First-principles data

Calculations on InAl2P2As in I-4m2 with PBEsol yield a volume of 23 A^3/atom.

Calculations on Cu2MgGeTe4 in I-42m with evGW@r2SCAN yield a theoretical bandgap energy of 0.6 eV.

Calculations on SnCuPdSc in F-43m with MS-PBEl yield a formation enthalpy of -0.7 eV per atom.

With MACE-MPA-0 (machine-learned potential), we obtain for calcium metaniobate in C2/m ((001) biaxial strain, ε = -0.5%) an elastic strain energy of 0.445 meV/atom and an average in-plane stress (tensile positive) of -0.997 GPa.

Calculations on CdNaSb in P6_3/mmc with r2SCAN yield an effective mass of electrons of 0.06 m_e.

With rVV10, we obtain for PtSeTe in P-3m1 (-0.75% strain applied along the [1-100] axis) a lowest Γ-point phonon frequency excluding acoustic modes (imaginary reported as negative) of 33.83 cm-1.

Calculations on lanthanum nitride in P6_3/mmc with r2SCAN yield a density of 6.901 g cm⁻³, a mean nearest-neighbour distance of 2.642 Å, an a-axis lattice constant of 3.653 Å, a c-axis lattice parameter of 6.366 Å and a minimum nearest-neighbour distance for La of 2.642 Å. In experiments on LaN (cubic, Fm-3m), the density is 6.9 g/cm³ (theoretical).

With PBEsol, we obtain for GaCuC4N4 in P-43m (+0.75% strain applied along the [111] axis) an elastic strain energy of 0.068 meV/atom and a uniaxial stress σ (positive in tension) of 0.151 GPa.

Calculations on ScYNiSiO6 in R3 with HSE06 yield a volume of 10 A^3/atom.

With r2SCAN, we obtain for GaInAsSb in P4mm ((001) biaxial strain, ε = +0.75%) an a-axis lattice constant of 3.890 Å, a c-axis lattice parameter of 6.938 Å, a density of 6.028 g cm⁻³, a mean nearest-neighbour distance of 2.657 Å, a minimum first-shell distance around Ga of 2.716 Å and a longest Ga bond length in the first coordination shell of 2.793 Å.

Calculations on YNa2Ba in P4/mmm with PBEsol yield a volume of 38 A^3/atom.

Calculations on WMoO6 in Cmm2 with HSE06 yield a volume of 14 A^3/atom.

Calculations on La6BiAsO12 in R-3 with PBEsol yield a bulk elastic modulus of 120 GPa.

Calculations on InAgAuCu in I-4m2 with PBEsol yield a volume of 16 A^3/atom.

With r2SCAN, we obtain for LiNbS3 in R3c a volume of 20 A^3/atom.

Calculations on AlGaO3 in R32 with HSE06+BSE yield a RI at 589 nm (incl. excitons) of 1.972.

Calculations on Co10NbTi in C2/m with PBEsol yield a ΔH_mix relative to TiCo5 (Cmmm) and NbCo5 (Cmmm) of 0.606 meV/atom, a Poisson's ratio from the Hill-averaged bulk and shear moduli of 0.298, an aggregate compressional wave velocity VP of 6.396 km s⁻¹, a polycrystalline transverse sound velocity of 3.432 km s⁻¹ and a Debye temperature ΘD from the average sound velocity of 511.4 K.

With SevenNet-l3i5 (machine-learned potential), we obtain for Cd2Si2Bi3Sb in C2 a formation enthalpy of 0.2 eV per atom.

Calculations on InGa2BP4 in Pm with MACE-MPA-0 (machine-learned potential) yield a formation enthalpy of -0.1 eV per atom.

Calculations on ZnMnLa6N2 in I4/mmm ((110) biaxial strain, ε = +1.2%) with PBEsol+DMFT yield a theoretical bandgap energy of 0.0 eV.

Calculations on Cd4SSeTe2 in Amm2 with SCAN yield a hole effective mass (harmonic mean over directions) of 0.199 m_e.

With r2SCAN, we obtain for Cu8PtNi in P4/m (remark: doubtful) a mean density of states in a window of roughly ±0.2 eV centred on EF of 0.430 states/eV per atom.

Calculations on Be3HgS2Te2 in Cm with HSE06 yield a mean density of states in a window of roughly ±0.4 eV centred on EF of 0.141 states/eV per atom.

With PET-OMat-S (machine-learned potential), we obtain for Ti2NbZrN4 in Pmm2 a lowest Γ-point phonon frequency excluding acoustic modes (imaginary reported as negative) of 169.6 cm-1.

Calculations on zinc-blende InP in F-43m (+2.4% shear strain between [110] and [001]) with GFN1-xTB (tight binding) yield an elastic strain energy of 1.595 meV/atom and a τ_shear of 0.807 GPa.

With PET-OMAD-S (machine-learned potential), we obtain for AlZnAuSc in F-43m a volume of 17 A^3/atom.

Calculations on Zn3Se2Te in Imm2 with r2SCAN yield a volume of 25 A^3/atom.

Calculations on fluorite-type In2Au (+1.6% [111] uniaxial strain, lateral dimensions fixed) with PBEsol yield a lowest Γ-point phonon frequency excluding acoustic modes (imaginary reported as negative) of 111.8 cm-1.

Calculations on MgPb3SeTe3 in Amm2 with HLE16 yield an effective mass of electrons of 0.21 m_e.

Calculations on Ni2CuW in I-4m2 with EAM (force field) (remark: doubtful: it relaxed to a cell whose proportions differ from the given one's by over 8%) yield a lowest Γ-point phonon frequency excluding acoustic modes (imaginary reported as negative) of 124.0 cm-1.

With CHGNet 0.3.0 (machine-learned potential), we obtain for MoLa3O6 in R-3 (remark: not the ground state; doubtful: it relaxed to a cell whose proportions differ from the given one's by over 8%) an elastic constant C44 of 32.61 GPa, a Γ-point frequency of the computational cell's topmost phonon branch of 486.6 cm-1, a Poisson's ratio from the Hill-averaged bulk and shear moduli of 0.357, an aggregate compressional wave velocity VP of 5.039 km s⁻¹, a polycrystalline transverse sound velocity of 2.378 km s⁻¹ and a Debye temperature ΘD from the average sound velocity of 315.1 K.

Calculations on Ga3In2As4Sb in Cm with r2SCAN yield a Ga-site bond length averaged over the 4 nearest neighbours of 2.508 Å.